Computed values

RPBE//rev-vdW-DF2 run on reaction IrCp(CO)2* → IrCp(CO)* + CO* on Ir(100) (remark: this method puts whole depositions too far uphill; an adsorbate's ring lies on the surface, and has nearly left its metal) finished: reaction energy with each species adsorbed separately = -0.52 eV
rev-vdW-DF2 run on loss of one O atom from adsorbed HCHO to the Rh(111) surface, leaving CH2* and O*, at a CH2CHCH2 precoverage of 3.0 per nm², in-plane cell area 1.01 nm² (remark: not checked against measurements) finished: reaction energy with each species adsorbed separately = -0.21 eV
rev-vdW-DF2//r²SCAN+rVV10 run on Ru(10-10) with 1.1 Cl per nm² on its terrace, etch step *RuOCl + *Cl → RuOCl2(g) (the Ru is an adatom, and takes Cl from the terrace), 0.92 nm² cell (remark: not checked against measurements; its electronic state is in doubt; r2SCAN+rVV10's magnetism here may be an artefact; the open-shell product is less sure) finished: ΔE to the separated products = 7.01 eV, product desorption energy = 6.65 eV
r²SCAN+rVV10 run on RuAl(110) bearing 1.0 Cl per nm² on the terrace, etch step *RuCl2 + *Cl → RuCl3(g) (the Ru is an adatom, and takes Cl from the terrace), surface area of 1.00 nm² per cell (remark: not checked against measurements; r2SCAN+rVV10's magnetism here may be an artefact; the open-shell product is less sure) finished: ΔE to the separated products = 5.43 eV, ΔE_des of the volatile product from its most stable adsorbed configuration located = 5.00 eV
optB88-vdW//rev-vdW-DF2 run on dissociation of adsorbed PF into adsorbed F and P on Co/Si-terminated CoSi2(110) (remark: not checked against measurements) finished: reaction energy with each species adsorbed separately = -1.29 eV
RPBE//r²SCAN+rVV10 run on Ge(111), with one H on each top Ge atom, etch step (*Ge)3GeH + Br2(g) → (*Ge)2GeHBr + *GeBr (Br2 breaking the Ge-Ge back bond), 1.25 nm² cell (remark: not checked against measurements; a ligand bridges two atoms, which the equation doesn't show; other bonds change too) finished: energy of reaction (infinitely separated reactants to product) = 0.34 eV
r²SCAN+rVV10//rev-vdW-DF2 run on the reaction SiHCl3* → SiHCl2* + Cl* on Si-terminated tetragonal MoSi2(112) precovered with 6.5 Br per nm², 1.24 nm² cell (remark: not checked against measurements; the surface itself rearranges; the layer rearranges into a lower form than its reference; the layer rearranges into a higher form than its reference, and a lower one may exist; the layer has a lower arrangement that the search missed) finished: reaction energy with each species adsorbed separately = -0.01 eV
optB88-vdW//rev-vdW-DF2 run on the reaction CH3NC(CH)N* → CH3NCCH* + N* on Al/Cu-terminated θ-CuAl2(101) (remark: not checked against measurements; the surface itself rearranges) finished: reaction energy with each species adsorbed separately = 0.46 eV